DFT results

compound & symmetry & method & remark & result \\
\hline
Y2RhCu2 & C2/m & r²SCAN & - & elastic stiffness constant C11 119 GPa; elastic stiffness constant C12 64.9 GPa; elastic stiffness constant C13 74.5 GPa; elastic stiffness constant C22 120 GPa; elastic stiffness constant C23 80.9 GPa; elastic stiffness constant C33 107 GPa \\
layered perovskite Ti3Eu2Na2O10 & - & r²SCAN & - & elastic stiffness constant C11 280 GPa; elastic stiffness constant C12 62.1 GPa; elastic stiffness constant C13 81.3 GPa; elastic stiffness constant C33 179 GPa; elastic stiffness constant C44 47.5 GPa; elastic stiffness constant C66 84.5 GPa \\
Mn2Si4O11 & P-1 & r²SCAN+U & - & elastic stiffness constant C24 -3.9 GPa; elastic stiffness constant C25 -2.8 GPa; elastic stiffness constant C26 20.7 GPa; elastic stiffness constant C34 -23.3 GPa; elastic stiffness constant C35 -12.0 GPa; elastic stiffness constant C36 9.4 GPa \\
WFe4Sr5O15 & No. 12 & r²SCAN+U & - & elastic stiffness constant C11 277 GPa; elastic stiffness constant C12 106 GPa; elastic stiffness constant C13 102 GPa; elastic stiffness constant C22 289 GPa; elastic stiffness constant C23 87.5 GPa; elastic stiffness constant C33 297 GPa \\
TaSr3P3O & No. 62 & r²SCAN+rVV10 & - & elastic stiffness constant C11 105 GPa; elastic stiffness constant C12 27.9 GPa; elastic stiffness constant C13 22.6 GPa; elastic stiffness constant C22 120 GPa; elastic stiffness constant C23 36.2 GPa; elastic stiffness constant C33 91.4 GPa \\
Ti5MgS10 & No. 2 & r²SCAN & - & elastic stiffness constant C11 147 GPa; elastic stiffness constant C12 22.4 GPa; elastic stiffness constant C13 31.4 GPa; elastic stiffness constant C22 65.1 GPa; elastic stiffness constant C23 36.2 GPa; elastic stiffness constant C33 110 GPa \\
AlCoV6 & No. 200 & r²SCAN & - & elastic stiffness constant C11 353 GPa; elastic stiffness constant C12 122 GPa; elastic stiffness constant C44 79.8 GPa \\
GeNb2O6 & No. 146 & r²SCAN & - & elastic stiffness constant C11 162 GPa; elastic stiffness constant C12 71.6 GPa; elastic stiffness constant C13 7.8 GPa; elastic stiffness constant C33 114 GPa; elastic stiffness constant C44 38.9 GPa; elastic stiffness constant C14 2.3 GPa \\
Sc5BSe4 & I4/m & r²SCAN & - & elastic stiffness constant C11 159 GPa; elastic stiffness constant C12 43.8 GPa; elastic stiffness constant C13 34.9 GPa; elastic stiffness constant C33 217 GPa; elastic stiffness constant C44 51.1 GPa; elastic stiffness constant C66 52.5 GPa \\
Rh4NiY5 & No. 123 & r²SCAN & - & elastic stiffness constant C11 157 GPa; elastic stiffness constant C12 84.2 GPa; elastic stiffness constant C13 89.3 GPa; elastic stiffness constant C33 152 GPa; elastic stiffness constant C44 37.8 GPa; elastic stiffness constant C66 35.2 GPa \\
Ni2La2Ge2C & No. 12 & r²SCAN & - & elastic stiffness constant C11 101 GPa; elastic stiffness constant C12 76.8 GPa; elastic stiffness constant C13 60.8 GPa; elastic stiffness constant C22 200 GPa; elastic stiffness constant C23 46.3 GPa; elastic stiffness constant C33 138 GPa \\
MgY3C3 & No. 51 & r²SCAN+rVV10 & - & elastic stiffness constant C44 44.8 GPa; elastic stiffness constant C55 44.6 GPa; elastic stiffness constant C66 38.5 GPa \\
SnIn3Pt2Ba2 & No. 8 & r²SCAN & - & elastic stiffness constant C46 0.7 GPa \\
Ir3Cr2V & No. 65 & r²SCAN & - & elastic stiffness constant C11 387 GPa; elastic stiffness constant C12 168 GPa; elastic stiffness constant C13 206 GPa; elastic stiffness constant C22 402 GPa; elastic stiffness constant C23 196 GPa; elastic stiffness constant C33 405 GPa \\
Zr5MnN6 & No. 12 & r²SCAN & - & elastic stiffness constant C11 444 GPa; elastic stiffness constant C12 138 GPa; elastic stiffness constant C13 153 GPa; elastic stiffness constant C22 448 GPa; elastic stiffness constant C23 156 GPa; elastic stiffness constant C33 424 GPa \\
Ru2MgBaGe2 & No. 99 & r²SCAN & - & elastic stiffness constant C11 153 GPa; elastic stiffness constant C12 44.3 GPa; elastic stiffness constant C13 35.3 GPa; elastic stiffness constant C33 54.6 GPa; elastic stiffness constant C44 21.3 GPa; elastic stiffness constant C66 65.1 GPa \\
ScTiCu4 & P4/mmm & r²SCAN & - & elastic stiffness constant C11 161 GPa; elastic stiffness constant C12 134 GPa; elastic stiffness constant C13 95.1 GPa; elastic stiffness constant C33 213 GPa; elastic stiffness constant C44 68.0 GPa; elastic stiffness constant C66 119 GPa \\
Co2Sr3O5Cl2 & No. 44 & r²SCAN+U & - & elastic stiffness constant C44 38.4 GPa; elastic stiffness constant C55 77.0 GPa; elastic stiffness constant C66 42.9 GPa \\
AlNb4Ti4 & No. 69 & r²SCAN & - & elastic stiffness constant C44 45.3 GPa; elastic stiffness constant C55 13.9 GPa; elastic stiffness constant C66 26.6 GPa \\
ordered MgIn1.5Ga0.5 & No. 25 & r²SCAN & elastically unstable & elastic stiffness constant C11 88.4 GPa; elastic stiffness constant C12 23.3 GPa; elastic stiffness constant C13 23.9 GPa; elastic stiffness constant C22 79.2 GPa; elastic stiffness constant C23 50.2 GPa; elastic stiffness constant C33 54.0 GPa \\
Y2Hf3Zn2 & R3m & r²SCAN & - & elastic stiffness constant C11 150 GPa; elastic stiffness constant C12 57.3 GPa; elastic stiffness constant C13 40.1 GPa; elastic stiffness constant C33 148 GPa; elastic stiffness constant C44 42.2 GPa; elastic stiffness constant C14 14.2 GPa \\
InNi6Sc12 & No. 204 & r²SCAN & - & elastic stiffness constant C11 133 GPa; elastic stiffness constant C12 54.9 GPa; elastic stiffness constant C44 35.6 GPa \\
PaHSeBr & No. 160 & r²SCAN+rVV10 & - & elastic stiffness constant C11 120 GPa; elastic stiffness constant C12 38.3 GPa; elastic stiffness constant C13 8.5 GPa; elastic stiffness constant C33 37.7 GPa; elastic stiffness constant C44 9.1 GPa; elastic stiffness constant C14 2.6 GPa \\
Eu4As2O & No. 139 & r²SCAN+rVV10 & - & elastic stiffness constant C11 132 GPa; elastic stiffness constant C12 21.8 GPa; elastic stiffness constant C13 28.0 GPa; elastic stiffness constant C33 114 GPa; elastic stiffness constant C44 27.5 GPa; elastic stiffness constant C66 33.0 GPa \\
LaY2Cu2 & P4/mbm & r²SCAN & elastically unstable & elastic stiffness constant C11 47.0 GPa; elastic stiffness constant C12 76.4 GPa; elastic stiffness constant C13 45.4 GPa; elastic stiffness constant C33 59.6 GPa; elastic stiffness constant C44 17.3 GPa; elastic stiffness constant C66 18.9 GPa \\
C6H16F4N2Si & No. 4 & r²SCAN+rVV10 & - & elastic stiffness constant C44 11.4 GPa; elastic stiffness constant C55 4.1 GPa; elastic stiffness constant C66 5.9 GPa; elastic stiffness constant C15 2.8 GPa; elastic stiffness constant C25 2.2 GPa; elastic stiffness constant C35 -2.7 GPa \\
YLaTe3 & No. 63 & r²SCAN+rVV10 & - & elastic stiffness constant C11 95.5 GPa; elastic stiffness constant C12 35.3 GPa; elastic stiffness constant C13 33.6 GPa; elastic stiffness constant C22 72.5 GPa; elastic stiffness constant C23 40.9 GPa; elastic stiffness constant C33 89.3 GPa \\
Ga4Pt3NiY2 & No. 115 & r²SCAN & - & elastic stiffness constant C11 135 GPa; elastic stiffness constant C12 133 GPa; elastic stiffness constant C13 127 GPa; elastic stiffness constant C33 185 GPa; elastic stiffness constant C44 46.6 GPa; elastic stiffness constant C66 37.0 GPa \\
Cu2Zr2GeSiAs2 & No. 115 & r²SCAN & - & elastic stiffness constant C11 251 GPa; elastic stiffness constant C12 74.9 GPa; elastic stiffness constant C13 84.3 GPa; elastic stiffness constant C33 185 GPa; elastic stiffness constant C44 78.3 GPa; elastic stiffness constant C66 99.8 GPa \\
Sr3EuCl8 & I4/mmm & r²SCAN+rVV10 & - & elastic stiffness constant C11 78.1 GPa; elastic stiffness constant C12 21.3 GPa; elastic stiffness constant C13 21.3 GPa; elastic stiffness constant C33 78.1 GPa; elastic stiffness constant C44 10.5 GPa; elastic stiffness constant C66 10.5 GPa \\
Zr3NiRhIrAl3 & P-6 & r²SCAN & - & elastic stiffness constant C11 244 GPa; elastic stiffness constant C12 95.7 GPa; elastic stiffness constant C13 144 GPa; elastic stiffness constant C33 194 GPa; elastic stiffness constant C44 95.7 GPa \\
V2NiSe4 & No. 12 & r²SCAN & - & elastic stiffness constant C11 132 GPa; elastic stiffness constant C12 35.7 GPa; elastic stiffness constant C13 41.4 GPa; elastic stiffness constant C22 137 GPa; elastic stiffness constant C23 53.4 GPa; elastic stiffness constant C33 137 GPa \\